DFT results

W_In-Li_Zn in InGaZnO4 (indium gallium zinc oxide) (space group #10) (Ga and Zn ordered in rows, charge +1, spin 1/2, on the In site with 6 O at a mean 2.19 Å, about C1 symmetry, nucleus: W with 6 O at 1.85 to 2.08 Å, part of the defect and with the most spin) was studied in r2SCAN on HSE06 geometries (remark: sensitive to the k-mesh), where its net spin on the atom (in its Voronoi cell) equals 0.742 electrons.

Substitutional K on the Zn site in wurtzite ZnO (space group P6_3mc, no. 186) (charge 0, spin 1/2, about Cs symmetry, nucleus: Zn with 4 O at 1.96 to 1.99 Å, 3.34 Å from the atom with the most spin, mean of 2 alike) was studied in DFT-HSE06 (remark: the isotropic part lacks core polarization), where its isotropic ⁶⁷Zn hyperfine coupling a equals -1.07 MHz and its axial ⁶⁷Zn hyperfine coupling b (A∥ = a + 2b) equals 0.09 MHz.

Within DFT-r2SCAN, interstitial H near the Si(111)/SiO2 interface (0.8 Å into the Si from interface 1, bonded to 2 Si at charge +1, bonded to 1 Si at charge -1) (remark: one site in one model; a metastable level in HSE06; the same calculation in HSE06 missed its lab check) is found to have a transition level above valence band of Si (+1/0) of 0.75 eV.

the abstraction NiCl2(g) + GeH3(g) → NiCl(g) + GeH3Cl(g) was studied in transition-state theory with Eckart tunneling on PBE0-D3(BJ)//ωB97X-D3(BJ) (remark: not checked against measurements; in ωB97M-V at 300 °C it's limited by collisions, so only an upper bound; overstated, as the saddle lies below the reactants), where its log10 of the rate constant in cm³ molecule⁻¹ s⁻¹ (100 °C, high-pressure limit) equals -9.5, its log10 of the rate constant in cm³ molecule⁻¹ s⁻¹ (200 °C, high-pressure limit) equals -9.4, its log10 of the rate constant in cm³ molecule⁻¹ s⁻¹ (300 °C, high-pressure limit) equals -9.4 and its log10 of the rate constant in cm³ molecule⁻¹ s⁻¹ (400 °C, high-pressure limit) equals -9.4.

Within optB88-vdW on rev-vdW-DF2 geometries, an ordered monolayer of the thiol C6H5F9S (R-SH → RS* + H*, R = 1H,1H,2H,2H-perfluorohexyl, H* on a surface anion) on bare monoclinic ZrO2(-111) substrate (remark: this kind of calculation missed its lab check; at one density or more, protons moved, so the layer isn't quite the equation's product) is found to have a packing density with the lowest energy per molecule (out of 2.25 and 3.38) of 2.25 molecules/nm².

Within r2SCAN on HSE06 geometries, Li_Al-Ga_Al in 2H-aluminium nitride (charge 0, spin 1, about Cs symmetry, nucleus: Al with 4 N at 1.86 to 1.89 Å, 1.89 Å from the atom with the most spin, mean of 2 alike) (remark: the isotropic part lacks core polarization) is found to have an isotropic ²⁷Al hyperfine coupling a of -13.8 MHz and an axial ²⁷Al hyperfine coupling b (A∥ = a + 2b) of 0.46 MHz.

An In atom (bonded to 5 O at 2.07 to 2.23 Å) in amorphous In-Ga oxide (In:Ga = 2:1) (defect-free, quenched sample 5) was studied in DFT-r2SCAN (remark: such values missed their lab check, which had only other elements; a learned potential made the glass; the sign means little, as η is near 1), where its quadrupole coupling C_Q of ¹¹⁵In equals -194 MHz and its field-gradient asymmetry η equals 0.98.

Within HSE06 + a hydrogenic model with r2SCAN's band mass, Li on Pb's site in tetragonal PbTiO3 (space group P4mm) (remark: the host's gap is unsure; not checked against measurements) is found to have a transition level above valence band (0/-1) of 0.00 eV and a transition level below conduction band (0/-1) of 3.12 eV.

the CHOH adsorbate on Rh(111) precovered with acetylacetonate (acac) at an areal density of 1.3 nm⁻² (1.57 nm² cell, acac: acetylacetonate) was studied in rev-vdW-DF2, where its shortest bond from adsorbate C to surface Rh equals 2.04 Å, its shortest bond from adsorbate H to surface Rh equals 1.97 Å, its C-H bond length within the adsorbate equals 1.16 Å, its C-O bond length within the adsorbate equals 1.34 Å and its O-H bond length within the adsorbate equals 1.02 Å.

Within DFT-r2SCAN, As on Te's site next to P on Te's site in zinc-blende CdTe (space group F-43m) (charge +2, C1 symmetry, local vibrational mode: the 5th highest of 5 found about its light atoms, mostly of atoms other than the defect's P) (remark: the defect has a further local mode, which wasn't calculated; may lie within the host's longitudinal optical band) is found to have a harmonic wavenumber of 168 cm-1.

Within DFT-HSE06, B-site Er in zinc-blende BN (remark: not converged with the cell's size) is found to have a zero phonon line (electron capture at charge +1) of 5.55 eV, a relaxation energy (electron capture at charge +1) of 0.68 eV, a mean phonon energy (electron capture at charge +1) of 96 meV, a classical barrier to nonradiative capture (electron capture at charge +1) of 8.77 eV, an emission peak if radiative (electron capture at charge +1) of 4.87 eV and an emission width at 300 K (electron capture at charge +1) of 0.61 eV.

Within ωB97M-V/SMD//B3LYP-D4 with no outer waters, Cr(NH2OH)2(H2O)4³⁺ (aq) (octahedral, quartet, ligand bound by 2 O on N, protonated at amine N ×2; ligand, in any protonation state: hydroxylamine) is found to have a lowest Wiberg bond order from Cr to the ligand's O on N of 0.51, a highest Wiberg bond order from Cr to the ligand's O on N of 0.55, a lowest Wiberg bond order from Cr to water of 0.29 and a highest Wiberg bond order from Cr to water of 0.33.

Within r2SCAN+rVV10, the band of the Mo-O stretch of O bonded to Mo (the lower in wavenumber of 2 such; one mode per cell) at the reacting site after the step O-SiMe3* + MoO2Cl2 → O-MoO2Cl* + SiMe3Cl (earlier: SiMe3(NMe2) binds at O-H and loses NMe2 as HNMe2) on OH-terminated α-cristobalite SiO2(101) with 4.9 single Si-OH groups per nm² (1.6 nm² cell) (remark: the product may have lower forms) is found to have a mean length of the stretching bonds of 1.695 Å, a Cartesian force constant between the bond's two atoms (along the bond) of 47.2 eV/Å² and a share of the named motion in the band of 78 %.

Bi on Ga's site in Ga3AlP4 (space group P-43m) (an ordered alloy) was studied in DD-RSH-CAM, where its emission width at 300 K (hole capture at charge 0) equals 0.22 eV.

In on Ge's site next to S on Ge's site in diamond-cubic Ge (space group Fd-3m) (at the measured lattice, charge 0, spin 1/2, about C3v symmetry, nucleus: Ge with 4 Ge at 2.45 to 2.46 Å, 3.92 Å from the atom with the most spin, mean of 6 alike) was studied in DFT-HSE06 (remark: the cell is far too small for this state; sensitive to the k-mesh; rough, as it's sensitive to the k-mesh; the isotropic part lacks core polarization), where its principal ⁷³Ge hyperfine value (smallest in size) equals -19.4 MHz, its principal ⁷³Ge hyperfine value (middle in size) equals -19.9 MHz and its principal ⁷³Ge hyperfine value (largest in size) equals -21.3 MHz.

Cu_i-Ba_Hf in baddeleyite-type hafnium dioxide (in its lowest form at each charge) was studied in DD-r2SCAN (remark: not checked against measurements), where its relaxation volume (charge -1, Fermi level at the valence band top) equals 23.0 Å³, its relaxation volume (charge -1, Fermi level at the conduction band bottom) equals 21.7 Å³, its slope of the formation energy with tensile biaxial strain in the (001) plane (charge -1, Fermi level at the valence band top) equals -534 meV/% and its slope of the formation energy with tensile strain under uniaxial stress along [100] (charge -1, Fermi level at the valence band top) equals -195 meV/%.